Computed values

Crystal & Symmetry & Method & Remark & Hole effective mass m_h* harmonically averaged over directions [m0] \\
\hline
monoclinic BeCuF4 & #14 & GGA-PBEsol & doubtful & 4.125 \\
rhombohedral H6RuSrZn & #160 & r²SCAN & - & 6.715 \\